Task: estimate the DFT (r2SCAN) result for tetragonal CaCu$_2$Si$_2$ [I4/mmm].
Answer: −ε′/ε″ (532 nm) 0.00, reflectance R at λ = 532 nm 36 %, daylight transmittance at a film thickness of 10 nm 47 % and ΔR between polarizations at 532 nm 3 points

Q: What does r²SCAN+rVV10 give for TlSe-type In$_{0.5}$Ga$_{0.5}$Te [I4/mcm]?
A: The −ε′/ε″ (532 nm) is 0.00, the reflectance R at λ = 532 nm is 47 %, the daylight transmittance at a film thickness of 10 nm is 24 % and the ΔR between polarizations at 532 nm is 5 points.